crystal & case & theory & remark & result \\
\hline
H_i near the a-Al2O3/a-InGaZn4O7 interface & amorphous Al2O3 layer, 3.9 Å away from interface 1, bonded to 1 oxygen when the charge is +1 and to 2 aluminum when it is -1 & HISS & one site in one model; a metastable level in HSE06; the same calculation in HSE06 missed its lab check & 0/-1 CTL referenced to the VBM of amorphous InGaZn4O7 2.28 eV \\
O vacancy with 2 of its neighboring O swapped for 2 N, near the a-HfO2/a-InGaZn4O7 interface & at a depth of 0.6 Å in amorphous InGaZn4O7 from interface 1 & r²SCAN & one site in one model; the glass itself may hold the carrier; the defect moves or rebonds away from this site; includes a wider rearrangement of the stack; the same calculation in HSE06 missed its lab check & +4/+2 CTL referenced to the VBM of amorphous InGaZn4O7 0.10 eV \\